DFT results

When Si2Se (space group Pmmn) is calculated with r2SCAN+rVV10, the magnetic moment is 0.00 μB per atom.
When ScInTe3 (space group R3m) is calculated with optB88-vdW, the magnetic moment is 0.00 μB per atom.
When AlS (space group P63/mmc) is calculated with rev-vdW-DF2, the magnetic moment is 0.00 μB per atom.
We ran r2SCAN on PdSn (space group P63/mmc) and found that its magnetic moment is 0.00 μB per atom.
We ran r2SCAN+rVV10 on ordered Hg0.8Zn0.2S (space group R3m) and found that its magnetic moment is 0.00 μB per atom.
When LiSr2Ge3 (space group Fmmm) is calculated with r2SCAN+rVV10, the magnetic moment is 0.00 μB per atom.
We ran r2SCAN on Ca2Rh2Al (space group Immm) and found that its magnetic moment is 0.00 μB per atom.
When As10Se3 (space group R-3m) is calculated with r2SCAN+D4, the magnetic moment is 0.00 μB per atom.
When Sc2SiI2 (space group R-3m) is calculated with r2SCAN, the magnetic moment is 0.00 μB per atom.
We ran r2SCAN+rVV10 on Sr2PCl (space group R-3m) and found that its magnetic moment is 0.00 μB per atom.
When Mg30CdZnO32 (space group P4/mmm) is calculated with r2SCAN, the magnetic moment is 0.00 μB per atom.
We ran r2SCAN on InAsSe (space group Pnma) and found that its magnetic moment is 0.00 μB per atom.